{"compound": "bare Cu(111) versus amorphous SiO2 with 4.1 OH per nm²", "system": "initial uptake of bis(N,N'-diisopropylacetamidinato)manganese with no inhibitor, precursor at 10 Pa", "method": "transition-state theory on rev-vdW-DF2//r²SCAN+rVV10 (no better than guessing on published processes)", "remark": "this method missed its lab check on sticking probabilities; first steps on ideal surfaces, not a film's selectivity; one patch of a glass that a learned potential made; the slab has a lower form; this approach missed its lab check on selectivity; uptake on Cu(111) may be too high; uptake on SiO2 may be too high", "orders of magnitude by which uptake on Cu(111) is faster than on SiO2 at 150 °C": 0.0, "orders of magnitude by which uptake on Cu(111) is faster than on SiO2 at 250 °C": -0.7}